Calculated properties

a shorted capacitor of monoclinic (P21/c) Hf0.5Zr0.5O2 (001) between Rh(110) electrodes, 8 cation planes thick, ordered alloy, clamped to the polar phase's lattice, twofold axis a along the polar phase's long axis, fcc Rh strained to fit the film, abrupt single-domain model
functional: r²SCAN+rVV10
remark: not checked against measurements
E(capacitor) − E(same capacitor, polar film): -31 meV per formula unit
interface and electrostatic-field part of the energy difference from the polar capacitor: 0.03 J m-2

a shorted capacitor of tetragonal (P42/nmc) ZrO2 (100) between RuAl(110) electrodes, 8 cation planes thick, clamped to the polar phase's lattice, pseudocubic indices, fourfold axis in the plane along the polar phase's long axis, CsCl-type RuAl strained to fit the film, abrupt single-domain model
functional: PBEsol with a finer k-mesh on r²SCAN+rVV10 geometries
remark: not checked against measurements
E(capacitor) − E(same capacitor, polar film): 28 meV per formula unit